ordered MgHfZr0.5Ti0.5O5 (space group Cm) by MACE-MPA-0 (machine-learned potential) → G_VRH 60.11 GPa, VRH-averaged elastic modulus E 156.8 GPa, highest phonon frequency at q = 0 for the cell used in the calculation 686.0 1/cm, E_mix (ref. MgHfTiO5 and MgHfZrO5, both Amm2) 3.037 meV atom⁻¹, Voigt-Reuss-Hill Poisson ratio ν_VRH 0.304, vL (polycrystal) 6.214 km s⁻¹
B2 ScAg (space group Pm-3m) by r²SCAN → electronic density of states near the Fermi level (within about 0.4 eV) 0.842 states/eV per atom
Cd5ZnO6 (space group P-3m1), neutral Cd-site vacancy (VCd) (site 1 of 3), vs. pure elements, 36 atoms/cell by PBE+D3(BJ) (remark: doubtful: it includes the strain energy of another functional's geometry) → E_f 4.13 eV
In2AlPAs2 (space group Cm) by GGA-PBE → hole conductivity effective mass (directional harmonic mean) 0.083 m_0, G_VRH 31.88 GPa, VRH-averaged elastic modulus E 80.79 GPa, Voigt-Reuss-Hill Poisson ratio ν_VRH 0.267, Vickers hardness (empirical model) 4.814 GPa
ordered YInAl0.5Ga1.5O6 (space group R3) by SevenNet-l3i5+D3(BJ) (machine-learned potential) → G_VRH 68.28 GPa, VRH-averaged elastic modulus E 180.8 GPa, second-order elastic constant C11 296.7 GPa, second-order elastic constant C12 157.0 GPa, second-order elastic constant C13 111.7 GPa, second-order elastic constant C33 221.4 GPa
Zr2As3Se (space group P4mm) by GGA-PBEsol → unit cell dimension a 3.763 Å, lattice parameter c 8.012 Å
Ge4STe2Se, sheet by GGA-PBEsol → formation energy -0.08 eV/atom
InGa2P3 (space group Cm), Zn substituting for Ga (site 1 of 4), 8.33% Zn by GGA-PBEsol → unit cell dimension a 14.61 Å, lattice constant b 3.914 Å, lattice parameter c 9.447 Å, average distance from the impurity site to the 4 nearest atoms 2.357 Å, relative variation of the volume per atom -0.370 %
WC-type NbN (space group P-6m2), (11-20) surface, 14.6 Å film by DFT-LDA → average nearest-neighbor distance 2.159 Å, film thickness (nucleus to nucleus) 12.95 Å, shortest interatomic distance 2.032 Å
In2GaAsSb2(010) slab (space group Imm2), 13.3 Å thin film by r²SCAN → electron affinity 4.39 eV
GeBiSbTe4 (space group R3m), two-dimensional (2D) nanosheet, 1L by DFT-LDA → electron affinity 4.33 eV
SnGeO4 (space group Cmmm), (100) surface, 6.5 Å film by HSE06@PBE → VBM depth below vacuum 9.54 eV